{"formula": "tetragonal CsBaP", "sg": "P4/nmm, no. 129", "xc": "DFT (PBEsol)", "hole effective mass (harmonic mean over directions) [m_e]": 1.091, "VRH shear modulus G [GPa]": 7.85, "isotropic Young's modulus in the Voigt–Reuss–Hill (VRH) scheme [GPa]": 20.77, "elastic stiffness c11 [GPa]": 30.63, "elastic stiffness c12 [GPa]": 20.01}
{"formula": "rhombohedral CaHgSe₂", "sg": "R3̄m, no. 166", "xc": "MGGAC", "hole effective mass (harmonic mean over directions) [m_e]": 0.464}
{"formula": "tetragonal Cs₂PoBr₂Cl₄", "sg": "I4/mmm, no. 139", "xc": "DFT (PBEsol)", "hole effective mass (harmonic mean over directions) [m_e]": 1.725, "VRH shear modulus G [GPa]": 5.95, "isotropic Young's modulus in the Voigt–Reuss–Hill (VRH) scheme [GPa]": 15.04, "maximum phonon frequency at Γ (simulation cell) [cm^-1]": 267.3, "mixing energy relative to Cs₂PoBr₆ and Cs₂PoCl₆ in the Fm3̄m structure [meV/atom]": 2.683, "Poisson's ratio (Voigt–Reuss–Hill average)": 0.265}
{"formula": "monoclinic Ca₂PbWO₆", "sg": "C2/m, no. 12", "xc": "HSEsol", "hole effective mass (harmonic mean over directions) [m_e]": 0.541, "VRH shear modulus G [GPa]": 38.03, "isotropic Young's modulus in the Voigt–Reuss–Hill (VRH) scheme [GPa]": 103.1, "maximum phonon frequency at Γ (simulation cell) [cm^-1]": 824.3, "Poisson's ratio (Voigt–Reuss–Hill average)": 0.355, "polycrystalline longitudinal elastic wave velocity vl [km s⁻¹]": 4.997}